{"compound": "Sn2Si3C4Ge", "space_group": "Cm", "system": "arsenic-for-carbon substitution (next to 4 Sn), substituted fraction x = 1/12", "method": "LDA", "density of states within about 0.4 eV of the Fermi level [states/eV per atom]": 0.150}
{"compound": "TaS2", "system": "ultrathin sheet", "method": "revPBE", "density of states within about 0.4 eV of the Fermi level [states/eV per atom]": 0.416}